First-principles data

With rev-vdW-DF2, we obtain for the band of the rock of CH3 bonded to Si (mixed with the antisymmetric Si-C stretch of CH3 bonded to Si; the 2nd highest in wavenumber of 3 such; 2 modes per cell) at the reacting site after the step O-H* + SiMe3Cl → O-SiMe3* + HCl on amorphous SiO2 with 4.1 OH/nm² (1.5 nm² cell) (remark: such values missed their lab check in r2SCAN+rVV10; one small patch, and a learned potential made the glass; the product may have lower forms) an intensity-weighted ⟨ν̃_harm⟩ of 744 1/cm.

Calculations on the band of the bend of GeH bonded to Ge and two Si (the higher in wavenumber of 2 such; one mode per cell) at the reacting site after the step H2O(g) → OH* + H* (at the two atoms of one dimer (bare Ge and bare Ge)) on Si(001)-(2×1) slab with the remaining surface sites passivated by hydrogen (2.4 nm² cell) with rev-vdW-DF2 (remark: the product may have lower forms) yield a harmonic wavenumber of 542 1/cm.

With PBEsol, we obtain for the band of the Si-H stretch of SiH bonded to two Cl and Si (one mode per cell) at the reacting site after the step SiH2Cl2(g) → SiHCl2* + H* (at the two atoms of one dimer (bare Si and bare Si)) on clean Si0.75Ge0.25(001)-2×1 (2.4 nm² cell) (remark: the product may have lower forms) a harmonic wavenumber of 2142 1/cm.

With rev-vdW-DF2, we obtain for the band of the antisymmetric C-H stretch of CH3 bonded to N (the higher in wavenumber of 2 such; 3 modes per cell) at the reacting site after the step N-H* + SiMe2(NMe2)2 → N-SiMe(NMe2)2* + CH4 on β-Si3N4(0001) with 6.0 NH2/nm² and 6.0 NH/nm² (1.5 nm² cell) (remark: such values missed their lab check in r2SCAN+rVV10; the product may have lower forms) an intensity-weighted ⟨ν̃_harm⟩ of 3010 1/cm.

With r²SCAN, we obtain for a silicon–phosphorus defect pair (Si_In–P_In) in cubic InP (F-43m) (charge +1, Cs symmetry, local vibrational mode: the 3rd highest of 10 found about its light atoms) (remark: the defect has a further local mode, which wasn't calculated; further local modes may be missing) a harmonic wavenumber of 394 1/cm, a harmonic vibrational frequency (64-site supercell, single k-point) of 396 1/cm and a harmonic frequency with the defect's ²⁸Si replaced by ³⁰Si of 386 1/cm.

With r²SCAN, we obtain for a carbon–carbon defect pair (C_i–C_i) in 4H-SiC (4H polytype, charge 0, Cs symmetry, local vibrational mode: the 7th highest of 7, mostly of atoms other than the defect's C and C, in a phonon gap) (remark: its lab check passed, but had no case like this) a harmonic wavenumber of 715 1/cm, a harmonic wavenumber for ¹²C → ¹³C isotopic substitution at both C sites of the defect of 714 1/cm and a harmonic vibrational frequency with carbon-13 substituted for carbon-12 at a neighboring site 1.44 Å from the defect's carbon atom of 706 1/cm.

Calculations on the band of the O-H stretch of hydrogen-bonded OH bonded to two Al and Hf (2 modes per cell) at the reacting site before the step O-HfCl3* + H2O → O-HfCl2(OH)* + HCl (earlier: HfCl4 binds at O-H and loses Cl as HCl) on hydroxylated alpha-Al2O3 (0001) carrying 15.3 × 10¹⁴ bridging OH/cm² (1.4 nm² cell) with rev-vdW-DF2 (remark: such values missed their lab check in r2SCAN+rVV10) yield an intensity-weighted ⟨ν̃_harm⟩ of 3209 1/cm.

Calculations on C on O's site next to Ge on In's site in bixbyite In2O3 (Ia-3) (charge +3, C1 symmetry, local vibrational mode: the highest of 4, mainly a stretch of O-C) with RPBE at r2SCAN's lattice (remark: its lab check passed, but had no case like this) yield a harmonic wavenumber of 1370 1/cm.

With ωB97X-D3(BJ), we obtain for gaseous ZnFCl (name: chlorofluorozinc) an ω_harm (mode 1 of 4, numbered by increasing wavenumber) of 134 1/cm, an ω_harm (mode 2 of 4, numbered by increasing wavenumber) of 138 1/cm, an ω_harm (mode 3 of 4, numbered by increasing wavenumber) of 422 1/cm and an ω_harm (mode 4 of 4, numbered by increasing wavenumber) of 698 1/cm.

With PBEsol at r2SCAN's lattice, we obtain for C on O's site next to Sr on Hf's site in monoclinic HfO2 (P21/c) (charge -1, at a 3-fold site of O, C1 symmetry, local vibrational mode: the only one, mainly a stretch of O-C) (remark: its lab check passed, but had no case like this) a harmonic wavenumber of 897 1/cm.

With PBEsol at r2SCAN's lattice, we obtain for Si on Ga's site next to interstitial O in InGaZnO4 (P2/m) (Ga and Zn ordered in rows, charge -1, C1 symmetry, local vibrational mode: the 3rd highest of 4) (remark: its lab check passed, but had no case like this) a harmonic wavenumber of 768 1/cm.

With rev-vdW-DF2, we obtain for the band of the antisymmetric deformation of CH3 bonded to N (11 modes per cell) at the reacting site after the step Si-H* + Hf(NMe2)4 → Si-Hf(NMe2)3* + HNMe2 on hydrogen-terminated Si0.5Ge0.5(100) (2×1 reconstruction, one hydrogen atom at each end of every dimer) (1.2 nm² cell) (remark: one random arrangement of the alloy; the product may have lower forms) an intensity-weighted ⟨ν̃_harm⟩ of 1433 1/cm.

With r2SCAN+rVV10, we obtain for the band of the umbrella of GeH3 bonded to Ge (one mode per cell) at the reacting site before the step GeH3* → GeH* + H2(g) (at two bonded surface atoms (Ge-GeH3 and Ge-H)) on Ge(110) covered with hydrogen except at the reacting site (1.4 nm² cell) a harmonic wavenumber of 771 1/cm and a harmonic vibrational frequency upon H-to-D isotopic substitution of 554 1/cm.

Calculations on gaseous Sc(SH) (name: (sulfanyl)scandium) with ωB97X-D3(BJ) (remark: a ground state's spin is unsure) yield an ω_harm (mode 1 of 3, numbered by increasing wavenumber) of 372 1/cm, an ω_harm (mode 2 of 3, numbered by increasing wavenumber) of 475 1/cm and an ω_harm (mode 3 of 3, numbered by increasing wavenumber) of 2679 1/cm.

Calculations on gaseous La(SH) (name: (sulfanyl)lanthanum) with ωB97X-D3(BJ) yield an ω_harm (mode 1 of 3, numbered by increasing wavenumber) of 173 1/cm, an ω_harm (mode 2 of 3, numbered by increasing wavenumber) of 374 1/cm and an ω_harm (mode 3 of 3, numbered by increasing wavenumber) of 2654 1/cm.

With r²SCAN, we obtain for a carbon dopant on an oxygen site in beta-Ga2O3 (charge -1, at a 3-fold site of O, Cs symmetry, local vibrational mode: the 2nd highest of 2) (remark: its lab check passed, but had no case like this) a harmonic wavenumber of 859 1/cm and a vibrational frequency in the harmonic approximation with the defect's C labelled as ¹³C rather than ¹²C of 829 1/cm.

Calculations on P on Si's site next to interstitial H in Si2N2O (Cmc21) (charge -2, C1 symmetry, local vibrational mode: the 2nd highest of 2, a bend or wag of H across its bond to N) with r²SCAN (remark: may depend on the cell's size and k-points) yield a harmonic wavenumber of 1365 1/cm and a harmonic frequency ω with nitrogen-15 substituted for one nitrogen-14 atom at a distance of 1.07 Å from the defect's hydrogen of 1359 1/cm.

Calculations on gaseous ZrCl3 (name: zirconium trichloride) with ωB97X-D3(BJ) yield an ω_harm (mode 1 of 6, numbered by increasing wavenumber) of 58 1/cm, an ω_harm (mode 2 of 6, numbered by increasing wavenumber) of 90 1/cm, an ω_harm (mode 3 of 6, numbered by increasing wavenumber) of 91 1/cm, an ω_harm (mode 4 of 6, numbered by increasing wavenumber) of 369 1/cm, an ω_harm (mode 5 of 6, numbered by increasing wavenumber) of 434 1/cm and an ω_harm (mode 6 of 6, numbered by increasing wavenumber) of 434 1/cm.

Calculations on the band of the As-H stretch of AsH bonded to As and two Ga (4 modes per cell) on GaAs(100)-(2×2), ending in As dimers with one H each (1.3 nm² cell) with PBEsol yield an intensity-weighted ⟨ν̃_harm⟩ of 2109 1/cm.

Calculations on B on Mg's site next to F on O's site in MgO (Fm-3m) (charge +1, Cs symmetry, local vibrational mode: the highest of 3, mainly a stretch of O-B) with RPBE at r2SCAN's lattice (remark: its lab check passed, but had no case like this) yield a harmonic wavenumber of 797 1/cm.

With ωB97X-D3(BJ), we obtain for gaseous WS2 (name: tungsten disulfide) (remark: a ground state's spin is unsure) an ω_harm (mode 1 of 3, numbered by increasing wavenumber) of 164 1/cm, an ω_harm (mode 2 of 3, numbered by increasing wavenumber) of 569 1/cm and an ω_harm (mode 3 of 3, numbered by increasing wavenumber) of 586 1/cm.

With ωB97X-D3(BJ), we obtain for gaseous GeFI⁻ (doublet, anion of: fluoroiodogermylene) an ω_harm (mode 1 of 3, numbered by increasing wavenumber) of 127 1/cm, an ω_harm (mode 2 of 3, numbered by increasing wavenumber) of 196 1/cm and an ω_harm (mode 3 of 3, numbered by increasing wavenumber) of 554 1/cm.

With ωB97X-D3(BJ), we obtain for gaseous GeOCl⁺ (singlet, cation of: chlorooxogermanium) an ω_harm (mode 1 of 4, numbered by increasing wavenumber) of 159 1/cm, an ω_harm (mode 2 of 4, numbered by increasing wavenumber) of 160 1/cm, an ω_harm (mode 3 of 4, numbered by increasing wavenumber) of 528 1/cm and an ω_harm (mode 4 of 4, numbered by increasing wavenumber) of 1086 1/cm.

Calculations on a silicon–iron defect pair (Si_Ga–Fe_Ga) in hexagonal GaN (charge +1, C1 symmetry, local vibrational mode: the highest of 7, mainly a stretch of N-Si) with PBEsol at r2SCAN's lattice (remark: may lie within the host's longitudinal optical band) yield a harmonic wavenumber of 761 1/cm.

With r²SCAN, we obtain for O on As's site next to interstitial H in zinc-blende AlAs (F-43m) (charge 0, Cs symmetry, local vibrational mode: the 3rd highest of 10 found about its light atoms, a bend or wag of H across its bonds to Al and Al) (remark: further local modes may be missing) a harmonic wavenumber of 627 1/cm, a harmonic vibrational frequency (64-site supercell, single k-point) of 625 1/cm and a harmonic wavenumber after ¹⁶O → ¹⁸O isotopic substitution of the defect's oxygen of 624 1/cm.

Calculations on gaseous MnCl2⁺ (quintet, cation of: manganese dichloride) with ωB97X-D3(BJ) yield an ω_harm (mode 1 of 3, numbered by increasing wavenumber) of 106 1/cm, an ω_harm (mode 2 of 3, numbered by increasing wavenumber) of 408 1/cm and an ω_harm (mode 3 of 3, numbered by increasing wavenumber) of 494 1/cm.

Calculations on the band of the antisymmetric Si-C stretch of CH3 bonded to Si (mixed with the rock of CH3 bonded to Si; one mode per cell) at the reacting site after the step N-H* + SiMe3(NMe2) → N-SiMe3* + HNMe2 on (NH2 + H)/AlN(10-10) at full coverage (one NH2 atop each surface Al, one H atop each surface N) (0.9 nm² cell) with r2SCAN+rVV10 (remark: the product may have lower forms) yield a harmonic wavenumber of 689 1/cm.

With ωB97X-D3(BJ), we obtain for gaseous CuCl(OH)⁺ (triplet, cation of: chloro(hydroxo)copper) (remark: a ground state's spin is unsure) an ω_harm (mode 1 of 6, numbered by increasing wavenumber) of 73 1/cm, an ω_harm (mode 2 of 6, numbered by increasing wavenumber) of 125 1/cm, an ω_harm (mode 3 of 6, numbered by increasing wavenumber) of 331 1/cm, an ω_harm (mode 4 of 6, numbered by increasing wavenumber) of 420 1/cm, an ω_harm (mode 5 of 6, numbered by increasing wavenumber) of 531 1/cm and an ω_harm (mode 6 of 6, numbered by increasing wavenumber) of 3696 1/cm.

With ωB97X-D3(BJ), we obtain for gaseous SiH2Br (name: bromosilyl radical) an ω_harm (mode 1 of 6, numbered by increasing wavenumber) of 444 1/cm, an ω_harm (mode 2 of 6, numbered by increasing wavenumber) of 631 1/cm, an ω_harm (mode 3 of 6, numbered by increasing wavenumber) of 716 1/cm, an ω_harm (mode 4 of 6, numbered by increasing wavenumber) of 926 1/cm, an ω_harm (mode 5 of 6, numbered by increasing wavenumber) of 2219 1/cm and an ω_harm (mode 6 of 6, numbered by increasing wavenumber) of 2251 1/cm.